DFT results

Task: estimate the GGA-PBEsol result for trigonal ordered Ga₀.₈₇₅Al₀.₁₂₅N in P3m1 (under biaxial strain of -2% in the (0001) plane).
Answer: mean atomic volume 10.9 A^3/atom